Simulation summary

Compound & Symmetry & System & Functional & Calculated smallest direct gap [eV] & measured \\
\hline
monoclinic ordered Na0.5Rb0.5BiO2 & C2 & - & M06-HF & 9.131 & - \\
trigonal MgHg2Zn3Te6 & P3m1 & -1.2% uniaxial strain along [0001] & DD-RSH-CAM & 1.413 & - \\
rhombohedral barium hexafluoroplumbate(IV) (BaPbF6) & R-3m & on the lattice of BaMoF6 & DFT-r2SCAN & 4.020 & - \\
tetragonal AgAlSiS4 & I-4 & +1% biaxial strain in the (001) plane & M06-HF & 9.210 & - \\
trigonal Ge2As2Te5 & P-3m1 & -0.75% uniaxial strain along [11-20] & CAM-B3LYP & 2.445 & - \\
orthorhombic magnesium orthogermanate (Mg2GeO4) & Imma & +2% uniaxial strain along [001], other dimensions held & DFT-r2SCAN & 3.741 & Mg2GeO4 (spinel, Fd-3m): optical gap 5.1 eV (film, spectroscopic ellipsometry) \\
monoclinic ordered Sn0.1Si0.3Ge0.6 & Cm & at 2 GPa & MGGAC & 1.206 & - \\
monoclinic BaSn2O3 & C2/c & +0.75% shear strain between [001] and [010] & DFT-PBEsol & 1.533 & - \\
monoclinic Be4Si3CN8 & C2 & -1.2% uniaxial strain along [001] & DFT-r2SCAN & 4.011 & - \\
tetragonal KLi2BiS4 & I-42m & - & DFT-r2SCAN & 1.323 & - \\
rhombohedral zinc germanium dinitride (ZnGeN2) & R-3m & +2% biaxial strain in the (10-10) plane, other dimensions held & DFT-HSE06 & 2.109 & unstrained ZnGeN2 (Pna21): band gap 3.3 eV (approximate value) \\
hexagonal magnesium monoxide (MgO) & P6_3mc & - & LDA+U & 3.692 & MgO (NaCl type, Fm-3m): band gap 8.0 eV \\